Simulation summary

According to DFT (LDA), MoTlF6 in Fm-3m (remark: doubtful: it includes the strain energy of another functional's geometry) has an E_f of -2.47 eV per atom. At the MACE-MPA-0 (machine-learned potential) level, AlN₃Nb₄ in P6₃/mmc, no. 194 shows an E_f of -0.83 eV per atom. At the SCAN+rVV10 level, BrCl₁₄P₃ in I4/m, no. 87 (remark: doubtful: it includes the strain energy of another functional's geometry) shows an E_f of -0.79 eV per atom. According to DFT (LDA), Pd₄Se in P4̄2₁c, no. 114 (remark: doubtful: it includes the strain energy of another functional's geometry) has an E_f of -0.05 eV per atom.